{"formula": "Ag2Ge4O9", "sg": "Pca21", "xc": "HISS", "calculated bandgap energy [eV]": 3.10}
{"formula": "Fe-Cu compound Fe3Cu", "sg": "Pmm2", "xc": "PBEsol", "volume [Å³ per atom]": 11.1}
{"formula": "CoIn2", "sg": "Cmc21", "case": "at 7.5 GPa", "xc": "PBEsol", "calculated bandgap energy [eV]": 0.00}
{"formula": "MgSnCl6 (magnesium tin chloride)", "sg": "P312", "xc": "PET-MAD-S 1.6 (machine-learned potential)", "volume [Å³ per atom]": 23.2}
{"formula": "ordered Mg0.5Zn0.5Sc2Ag", "sg": "R-3m", "xc": "HSE06", "elastic constant C33 [GPa]": 151.4, "elastic constant C44 [GPa]": 31.93, "Voigt-Reuss-Hill Poisson ratio ν_VRH": 0.275, "aggregate compressional wave velocity V_P [km s⁻¹]": 5.043, "transverse acoustic velocity v_T in polycrystalline form [km s⁻¹]": 2.810, "θ_D^el [K]": 340.2}
{"formula": "RbMgCuTe2", "sg": "I-4m2", "case": "+3% uniaxial strain along [110]", "xc": "OFR2", "volume [Å³ per atom]": 29.1}
{"formula": "Ca2AlNbO6 (calcium aluminum niobium oxide)", "sg": "C2/m", "xc": "PBEsol", "calculated bandgap energy [eV]": 3.31}
{"formula": "W3GaC2", "sg": "P63/mmc", "xc": "SCAN", "N(E) within ~0.4 eV of E_F [states/eV per atom]": 0.583}
{"formula": "Na-Ba-Hg-Bi compound NaBaHgBi", "sg": "F-43m", "case": "(111)-plane biaxial strain: +1%", "xc": "r2SCAN", "strain energy E_s [meV per atom]": 0.596, "average in-plane stress (tensile positive) [GPa]": 0.362}
{"formula": "Mn-Rh-Pb compound MnRh2Pb4", "sg": "P4/mmm", "xc": "BLYP", "remark": "not the ground state", "N(E) within ~0.4 eV of E_F [states/eV per atom]": 0.726, "largest local magnetic moment (spin contribution) [μ_B]": 3.613}
{"formula": "4Hb-tantalum(IV) selenide", "case": "uniaxial strain ε = -2.4% along [11-20]", "xc": "r2SCAN+D3(BJ)", "N(E) within ~0.4 eV of E_F [states/eV per atom]": 0.520, "strain energy E_s [meV per atom]": 6.221, "tension-positive uniaxial stress [GPa]": -3.636}
{"formula": "AuSnSb (gold tin antimonide)", "sg": "P3m1", "xc": "PET-OMAD-S (machine-learned potential)", "lowest ω_opt(Γ) (< 0 if imaginary) [1/cm]": 93.46}
{"formula": "U-Pt-In compound UPt2In", "sg": "Fm-3m", "xc": "MS0", "remark": "not the ground state", "net magnetization [μB per atom]": 0.42}
{"formula": "Be2Si2NAs3", "sg": "C2", "xc": "r2SCAN", "lowest photon energy hν with α ≥ 10 μm⁻¹ [eV]": 2.548, "optical reflectance for 589 nm light [%]": 32.37, "refractive index at 589 nm": 3.638, "extinction coefficient at 589 nm": 0.091, "refractive index at 193 nm": 1.936, "extinction coefficient at 193 nm": 2.691}
{"formula": "LaMgNO", "sg": "Pca21", "xc": "PBEsol", "K_0 [GPa]": 97}
{"formula": "C14 Cr2Ti", "sg": "P63/mmc", "case": "(0001)-plane biaxial strain: -2%", "xc": "HSE06", "N(E) within ~0.4 eV of E_F [states/eV per atom]": 0.451, "strain energy E_s [meV per atom]": 11.83, "average in-plane stress (tensile positive) [GPa]": -7.255}